First-principles data

PET-MAD-S 1.6 (machine-learned potential) predicts that a neutral Ta-on-Si antisite defect (TaSi) in tetragonal Ta₂Si (I4/mcm, #140) (24-atom supercell, Ta-rich conditions) has an energy of formation of 2.24 eV.

PBE gives neutral O in an interstitial position (Oᵢ) in orthorhombic CrMoCN (Pmm2, #25) (32-atom supercell, referenced to the pure elements) an energy of formation of 3.45 eV.

PET-OMat-S+D3(BJ) (machine-learned potential) predicts that a neutral H interstitial in In4GaP2As3 (Cm) (30-atom cell, from the pure elements) has an energy of formation of 0.94 eV.

PBEsol gives a neutral P-on-Al antisite defect (PAl) in tetragonal ordered Ga₀.₅Al₀.₅P (P4̄m2, #115) (32-atom supercell, referenced to the pure elements) an energy of formation of 3.05 eV.

SevenNet-0 (machine-learned potential) gives a neutral O vacancy (site 2 of 2) in BaYCu2O5 (P4/mmm) (36-atom cell, from the pure elements) an energy of formation of 0.89 eV.

WC gives a neutral Sb vacancy defect (VSb) (next to 3 Cd and 1 Sn) in trigonal CdSnSb₂ (P3m1, #156) (36-atom supercell, referenced to the pure elements) (remark: doubtful: it includes the strain energy of another functional's geometry) an energy of formation of 0.93 eV.

PBE predicts that a neutral O vacancy defect (VO) (site 2 of 3) in monoclinic Si₂GeO₆ (C2, #5) (36-atom supercell, referenced to the pure elements) (remark: doubtful) has an energy of formation of 5.33 eV.

MACE-MPA-0 (machine-learned potential) predicts that a neutral Ti vacancy in TiSiC2 (R3m) (28-atom cell, from the pure elements) has an energy of formation of 5.31 eV.

PBEsol gives a neutral La vacancy (5-fold site) in a sheet of La2C2IBr (24-atom cell, from the pure elements) an energy of formation of 4.74 eV.

PBEsol+D3 predicts that a neutral As-on-P antisite in CuPt-ordered Ga2PAs (R3m) (28-atom cell, from the pure elements) (remark: doubtful: it includes the strain energy of another functional's geometry) has an energy of formation of 0.02 eV.

PET-OMat-S (machine-learned potential) gives a neutral C vacancy defect (VC) in tetragonal Sn₂CGe (P4̄m2, #115) (32-atom supercell, referenced to the pure elements) an energy of formation of -1.63 eV.

PBEsol gives a neutral Hg-on-Cd antisite defect (HgCd) in rhombohedral CdHgSSe (R3m, #160) (28-atom supercell, referenced to the pure elements) an energy of formation of 0.84 eV.

PBEsol predicts that a neutral Au vacancy defect (VAu) in rhombohedral PdAu (R3̄m, #166) (32-atom supercell, Au-rich conditions) has an energy of formation of 1.36 eV.

PET-OMat-S+D3(BJ) (machine-learned potential) gives a neutral Te-on-S antisite in CdHgSTe (P3m1) (36-atom cell, from the pure elements) an energy of formation of 0.20 eV.

r2SCAN gives a neutral O vacancy defect (VO) (site 3 of 5) in monoclinic SiO₂ (C2, #5) (24-atom supercell, O-rich conditions) (remark: doubtful: it includes the strain energy of another functional's geometry) an energy of formation of 5.94 eV.

PBE+D3(BJ) gives a neutral O vacancy defect (VO) (next to 2 Cu and 2 Sn) in orthorhombic CuSn₃O₄ (Pmm2, #25) (32-atom supercell, referenced to the pure elements) an energy of formation of 2.17 eV.

r2SCAN+D3(BJ)-ATM predicts that a neutral Se vacancy defect (VSe) (site 3 of 4) in monoclinic WSSe (Pm, #6) (24-atom supercell, referenced to the pure elements) (remark: doubtful: it includes the strain energy of another functional's geometry) has an energy of formation of 3.07 eV.

PBEsol predicts that a neutral Nb vacancy defect (VNb) in tetragonal ordered Nb₀.₅Ta₀.₅Mo (I4/mmm, #139) (-3% biaxial (001) strain, 32-atom supercell, elemental reference states) has an energy of formation of 4.26 eV.

PET-MAD-S 1.6 (machine-learned potential) gives a neutral C interstitial in Pd3Cu (I4/mmm) (32-atom cell, Pd-rich) an energy of formation of 0.94 eV.

PBE gives a neutral W-on-Ti antisite defect (WTi) (next to 3 Ti, 12 W and 1 Zr) in trigonal HfZrTi₂W₈ (P3m1, #156) (36-atom supercell, referenced to the pure elements) an energy of formation of 1.04 eV.

MACE-MPA-0 (machine-learned potential) predicts that a neutral Ga interstitial in GaAlN2 (P3m1) (36-atom cell, from the pure elements) has an energy of formation of 7.02 eV.

r2SCAN+D3(BJ) predicts that a neutral Se interstitial in NbWSe4 (P-6m2) (54-atom cell, from the pure elements) has an energy of formation of 2.22 eV.

SevenNet-l3i5 (machine-learned potential) predicts that neutral H in an interstitial position (Hᵢ) in orthorhombic Zr₂CSi (Pmc2₁, #26) (32-atom supercell, referenced to the pure elements) has an energy of formation of -0.08 eV.

SevenNet-0+D3(BJ) (machine-learned potential) predicts that a neutral Se-on-S antisite in In2Ga2SSe3 (P3m1) (under +1% of biaxial strain in the (0001) plane (on the ordered crystal's own axes), 32-atom cell, from the pure elements) has an energy of formation of 0.15 eV.

PET-OMat-S (machine-learned potential) gives a neutral Si vacancy defect (VSi) (site 10 of 13) in rhombohedral GeSi₁₃ (R3m, #160) (42-atom supercell, Si-rich conditions) an energy of formation of 3.53 eV.

PBE gives neutral Cu in an interstitial position (Cuᵢ) in orthorhombic SiC (Imm2, #44) (30-atom supercell, Si-rich conditions) an energy of formation of 2.39 eV.

LDA predicts that neutral Xe in an interstitial position (Xeᵢ) in trigonal ordered Ge₀.₁₂₅Si₀.₈₇₅ (P3m1, #156) (32-atom supercell, Ge-rich conditions) (remark: doubtful: it includes the strain energy of another functional's geometry) has an energy of formation of 6.50 eV.

revPBE gives a neutral Si-on-C antisite in Si4GeC3 (P-43m) (32-atom cell, from the pure elements) (remark: doubtful: it includes the strain energy of another functional's geometry) an energy of formation of 1.07 eV.

PBE predicts that neutral F in an interstitial position (Fᵢ) in orthorhombic MoB₄ (Immm, #71) (25-atom supercell, B-rich conditions) has an energy of formation of 2.68 eV.

PBE gives a neutral Zn vacancy defect (VZn) (site 4 of 7) in orthorhombic CdZn₁₁ (Pmm2, #25) (24-atom supercell, Zn-rich conditions) an energy of formation of 0.20 eV.

LDA predicts that a neutral Al vacancy defect (VAl) in trigonal Ti₄Al₂CN (P3̄m1, #164) (32-atom supercell, referenced to the pure elements) (remark: doubtful: it includes the strain energy of another functional's geometry) has an energy of formation of 3.31 eV.

PBE predicts that a neutral In-on-Sb antisite defect (InSb) in trigonal InSb (P3m1, #156) (36-atom supercell, In-rich conditions) has an energy of formation of 1.03 eV.